Task: estimate the PBEsol result for BaSe₆Ta₂ (space group P-31m) (remark: doubtful).
Answer: ⟨ε_∞⟩ 12.16 and mean long-wavelength refractive index 3.488

Q: What does PBEsol+U give for O₂Ti (space group Pa-3) (in the unit cell of GeO₂)?
A: The ⟨ε_∞⟩ is 7.891, the mean long-wavelength refractive index is 2.809 and the optical birefringence (extraordinary minus ordinary) is 0.000.
When unstrained O2Ti (anatase, I41/amd) is measured, the refractive index is 2.5 (visible light, approximate average value). When unstrained O2Ti (phase not stated) is measured, the size of the birefringence is 0.287 (single crystal). When unstrained O2Ti (rutile, P42/mnm) is measured, the electronic permittivity is 7.

Task: estimate the r2SCAN+D3(BJ)-ATM result for Lu₃O₄ScSe₃ (space group Amm2) (remark: doubtful: the k-mesh, or the interpolation on it, may be too coarse).
Answer: ⟨ε_∞⟩ 16.36

Task: estimate the r2SCAN result for Mg2Zn3Se3S2 (space group Cm).
Answer: ⟨ε_∞⟩ 5.142 and mean long-wavelength refractive index 2.268